First-principles data

TASK run on oxygen vacancy near the interface between amorphous Al₂O₃ and ZnO(112̄0), a-Al₂O₃ side, 3.5 Å from interface 2, site with 3 Al nearest neighbors (remark: one site in one model; a nearby site is lower; a lower state of another sort isn't counted; not converged with the cell's size; a lower structure may be missing; the same calculation in HSE06 missed its lab check) finished: U_eff (q = +1) = 0.49 eV
r²SCAN run on V_Ga close to the coherent Al₀.₅Ga₀.₅N/GaN(0001) heterointerface, Al₀.₅Ga₀.₅N strained to GaN, in Al₀.₅Ga₀.₅N, 4.1 Å from interface 1 (GaN (0001), Ga face, against Al₀.₅Ga₀.₅N), 4 N first neighbours (remark: one site in one model; the same calculation in HSE06 missed its lab check) finished: U_eff (q = -1) = 0.43 eV, U_eff (q = -2) = 0.32 eV
r²SCAN run on N on O's site near the interface of Al2O3 on GaN(0001), 4.6 Å into the amorphous Al2O3 from interface 2, the N face, (000-1), of GaN against Al2O3, at a site bonded to 3 Al (remark: one site in one model; the same calculation in HSE06 missed its lab check) finished: U_eff (q = 0) = 0.82 eV
r²SCAN run on Ge on Hf's site near the interface of monoclinic HfO2(001) on amorphous SiO2, 0.5 Å into the monoclinic HfO2 from interface 2, at a site bonded to 7 O (remark: one site in one model; the same calculation in HSE06 missed its lab check) finished: U_eff (q = -1) = -0.64 eV